DFT results

## As_2O≡Ga• centre near the interface of Al<sub>2</sub>O<sub>3</sub> on Ga-terminated GaAs(001), 0.8 Å into the GaAs from interface 1, the upper cation-terminated (001) face of GaAs against Al2O3, total charge 0, reaction: among the atoms of Ga-H + HF, a step that breaks Ga-H, Al-O, Al-O, O-Al and F-H and forms Ga-O, O-Al, O-Al, Al-F, Al-F, Al-O, Al-O and H-H
RPBE results
remark: one path at one site in one model; a more direct path may be much lower; not checked against measurements
TS energy vs. isolated neutral passivated site + HF(g): 1.46 eV

## trivalent Si center back-bonded to two Si atoms and one O atom near the Si(001)/HfSiO<sub>4</sub> interface, 0.6 Å into the Si from interface 2, the lower (001) face of Si against HfSiO4, total charge 0, reaction: Si-H + HF → Si-F + H2
r2SCAN+rVV10 results
remark: one path at one site in one model; an end point may not be fully relaxed; more than one step, with one saddle converged; HSE06 and r2SCAN have different tops; not checked against measurements
TS energy vs. isolated neutral passivated site + HF(g): 0.94 eV